DFT results

| compound | symmetry | case | functional | result |
|---|---|---|---|---|
| TaWMo2Si8 | Cmm2 | at 1.5 GPa | GGA-PBEsol | cell parameter a 4.538 Å; b lattice parameter 7.891 Å; c 9.065 Å; mass per unit volume 7.995 g/cc; average nearest-neighbor distance 2.605 Å; shortest Si–X distance (X in the first shell) 2.588 Å |
| AuPd | R-3m | +1% biaxial strain in the (0001) plane | GGA-PBEsol | cell parameter a 2.846 Å; c 13.59 Å; mass per unit volume 15.86 g/cc; average nearest-neighbor distance 2.798 Å; shortest Au–X distance (X in the first shell) 2.798 Å; longest Au bond length in the first coordination shell 2.846 Å |
| ordered Al0.75Ga0.25As | P-43m | +3% biaxial strain in the (111) plane | GGA-PBE | cell parameter a 5.833 Å; mass per unit volume 3.772 g/cc; average nearest-neighbor distance 2.490 Å; shortest Ga–X distance (X in the first shell) 2.503 Å; longest Ga bond length in the first coordination shell 2.552 Å; ε_⊥ (normal to the (111) plane) -1.371 % |
| Ba2CsAsBr2 | P-6m2 | - | GGA-PBE | cell parameter a 4.719 Å; c 13.11 Å; mass per unit volume 4.218 g/cc; average nearest-neighbor distance 3.441 Å; shortest As–X distance (X in the first shell) 3.282 Å; longest As bond length in the first coordination shell 3.282 Å |